In1 P1 (F-43m, #216), periodically ordered alloy containing 1 Mg_In per 8 In lattice sites, neutral In7MgP8 supercell, space group F-43m, (111)[11-2] shear, all other stress components relaxed
functional: r2SCAN
remark: on a coarse k-mesh that may miss the band edges
band gap at the r2SCAN peak stress (highest occupied to lowest unoccupied level, zero if the solute adds carriers): 0.00 eV

Be1 O1 (P63mc, #186), B4 structure, tensile axis ∥ [0001], uniaxial stress state
functional: r2SCAN
remark: on a coarse k-mesh that may miss the band edges
E_g at σ_max(r2SCAN): 7.24 eV

Cd1 S1 (F-43m, #216), under uniaxial tension along [110], all other stress components relaxed
functional: r2SCAN
remark: on a k-mesh that may miss the band edges
computed band-gap energy at 0% tensile elongation: 1.54 eV
computed band-gap energy at 1% tensile elongation: 1.50 eV
computed band-gap energy at 2.5% tensile elongation: 1.46 eV
computed band-gap energy at 5% tensile elongation: 1.38 eV
computed band-gap energy at 7.5% tensile elongation: 1.32 eV
computed band-gap energy at 10% tensile elongation: 1.27 eV

F1 Li1 (Fm-3m, #225), cleavage fracture on (111) planes, complementary Li- and F-terminated surfaces, initial interplanar distance 1.15 Å at the cleavage plane
functional: r2SCAN
remark: on a k-mesh that may miss the band edges
computed band gap at a rigid opening of 0.15 Å: 9.71 eV
computed band gap at a rigid opening of 0.3 Å: 8.82 eV
computed band gap at a rigid opening of 0.45 Å: 7.82 eV
computed band gap at a rigid opening of 0.6 Å: 6.78 eV
computed band gap at a rigid opening of 0.8 Å: 5.38 eV
computed band gap at a rigid opening of 1.05 Å: 3.70 eV

As1 In1 (F-43m, #216), fully relaxed (001)[110] shear deformation
functional: r2SCAN
remark: on a k-mesh that may miss the band edges
computed band-gap energy under 17.5% shear deformation: 0.00 eV
computed band-gap energy under 21% shear deformation: 0.00 eV
computed band-gap energy under 24.5% shear deformation: 0.00 eV
computed band-gap energy under 28% shear deformation: 0.00 eV
computed band-gap energy under 31.5% shear deformation: 0.00 eV
computed band-gap energy under 35% shear deformation: 0.00 eV

Ce1 O2 (Fm-3m, #225), fluorite lattice, pulled along [100], free to deform laterally and in shear
functional: r2SCAN
remark: run without spin, though a magnetic state lies lower at the highest stress; on a k-mesh that may miss the band edges; past the first instability in r2SCAN
computed band-gap energy at 37.5% tensile elongation: 0.06 eV
computed band-gap energy at 40% tensile elongation: 0.00 eV
computed band-gap energy at 42.5% tensile elongation: 0.00 eV
computed band-gap energy at 45% tensile elongation: 0.00 eV
computed band-gap energy at 47.5% tensile elongation: 0.00 eV
computed band-gap energy at 50% tensile elongation: 0.00 eV

Cd1 Se1 (F-43m, #216), cleavage fracture on (100) planes, complementary Se- and Cd-terminated surfaces, initial interplanar distance 1.53 Å at the cleavage plane
functional: r2SCAN
remark: may depend on the slab's thickness; on a k-mesh that may miss the band edges
computed band gap at large rigid separation: 0.00 eV

CdTe (F-43m), in shear on (110) along [001], other stresses relaxed
functional: HSE06 on r2SCAN geometries
remark: on a coarse k-mesh that may miss the band edges
E_g at σ_max(r2SCAN): 0.45 eV

K1 O3 Ta1 (Pm-3m, #221), cubic perovskite, uniaxial tension along [100], lateral stresses relaxed
functional: r2SCAN
remark: on a k-mesh that may miss the band edges; past the first instability in r2SCAN
computed band-gap energy at 15% tensile elongation: 2.01 eV
computed band-gap energy at 17.5% tensile elongation: 1.89 eV
computed band-gap energy at 20% tensile elongation: 1.76 eV
computed band-gap energy at 22.5% tensile elongation: 1.64 eV
computed band-gap energy at 25% tensile elongation: 1.52 eV
computed band-gap energy at 27.5% tensile elongation: 1.38 eV

Be1 Se1 (F-43m, #216), fully relaxed (111)[1-10] shear deformation
functional: r2SCAN
remark: on a k-mesh that may miss the band edges
computed band-gap energy under 17.5% shear deformation: 2.03 eV
computed band-gap energy under 21% shear deformation: 1.85 eV
computed band-gap energy under 24.5% shear deformation: 1.68 eV
computed band-gap energy under 28% shear deformation: 1.52 eV
computed band-gap energy under 31.5% shear deformation: 1.37 eV
computed band-gap energy under 35% shear deformation: 1.24 eV